Ti4MoTe4 (space group I4/m), (110) surface, slab: large
functional: RPBE
adsorption energy of H by RPBE: 0.37 eV
adsorption energy of OH by RPBE: -0.802 eV
adsorption energy of H less that of OH by RPBE: 1.18 eV